[r²SCAN] intermetallic Sr2Cu3Ga (No. 69): mean Bader basin volume (Sr) = 20.3 Å³, mean Bader basin volume (Cu) = 23.7 Å³, mean Bader basin volume (Ga) = 27.3 Å³